crystal & system & functional & remark & mean ICOHP of the intact back bonds to Hf before the modification (lifted surface O bonded to 1 H of the added atoms) [eV] & mean ICOHP of the intact back bonds to Hf after the modification (lifted surface O bonded to 1 H of the added atoms) [eV] \\
\hline
initially bare amorphous HfO₂ surface at an adsorbed HBr coverage of 5.0 nm⁻² & surface area of 1.20 nm² per cell & r²SCAN+rVV10 & a rebuilt layer, which a real surface needn't reach; from a provisional projection; one patch of a glass that a learned potential made & -5.12 & -4.52 \\